Computed values

cubic yttrium sesquioxide, Cl incorporated on the O sublattice (ClO), charge -1, spin 1, about C1 symmetry, nucleus: Y with 5 O at 2.17 to 2.38 Å and 1 Cl at 2.64 Å, 3.96 Å from the atom with the most spin by hybrid DFT (HSE06) (remark: hardly checked against measurements for such a metal; the orbital term is left out, and may be large; the isotropic part lacks core polarization) => isotropic ⁸⁹Y hyperfine coupling a -36.2 MHz, axial ⁸⁹Y hyperfine coupling b (A∥ = a + 2b) -1.90 MHz
alpha-Al2O3 (space group R-3c), La on Al's site next to Y on Al's site, charge +1, spin 1/2, about C1 symmetry, nucleus: Y with 10 O at 2.02 to 3.06 Å, part of the defect, 2.51 Å from the atom with the most spin by hybrid DFT (HSE06) (remark: the isotropic part lacks core polarization) => isotropic ⁸⁹Y hyperfine coupling a 7.62 MHz, axial ⁸⁹Y hyperfine coupling b (A∥ = a + 2b) -0.31 MHz
diamond (carbon), substitutional Y (YC), charge +2, spin 3/2, about C3v symmetry, nucleus: Y with 12 C at 2.00 to 2.61 Å, part of the defect, 2.0 Å from the atom with the most spin by DD-PBE0 on HSE06 geometries (remark: hardly checked against measurements for such a metal; the ground state is unsure; the orbital term is left out, and may be large; the isotropic part lacks core polarization) => isotropic ⁸⁹Y hyperfine coupling a -193 MHz, axial ⁸⁹Y hyperfine coupling b (A∥ = a + 2b) 4.25 MHz
HfSiO4 (hafnium(IV) silicate) (space group I41/amd, no. 141), Y incorporated on the Hf sublattice (YHf), charge 0, spin 1/2, about C1 symmetry, nucleus: Y with 8 O at 2.21 to 2.39 Å, part of the defect, 4.8 Å from the atom with the most spin by r2SCAN on HSE06 geometries (remark: the defect's images may have set the spin's place; the isotropic part lacks core polarization) => isotropic ⁸⁹Y hyperfine coupling a -1.93 MHz, axial ⁸⁹Y hyperfine coupling b (A∥ = a + 2b) -1.00 MHz
polar orthorhombic hafnium(IV) oxide (space group Pca21, no. 29), Y–Y defect pair (YHf–YHf), charge -1, spin 1/2, about C1 symmetry, nucleus: Y with 7 O at 2.19 to 2.33 Å, part of the defect, 3.86 Å from the atom with the most spin by DD-PBE0 on HSE06 geometries (remark: this charge is never the stable one; the electron may be partly the host's own; the isotropic part lacks core polarization) => isotropic ⁸⁹Y hyperfine coupling a 0.49 MHz, axial ⁸⁹Y hyperfine coupling b (A∥ = a + 2b) -0.04 MHz
ZrSiO4 (space group I41/amd), Y on Zr's site next to interstitial H, charge -1, spin 1/2, about C1 symmetry, nucleus: Y with 8 O at 2.22 to 2.50 Å, part of the defect, 3.74 Å from the atom with the most spin by r2SCAN on HSE06 geometries (remark: hardly checked against measurements for such a metal; this charge is never the stable one; the isotropic part lacks core polarization) => isotropic ⁸⁹Y hyperfine coupling a 0.15 MHz, axial ⁸⁹Y hyperfine coupling b (A∥ = a + 2b) -0.06 MHz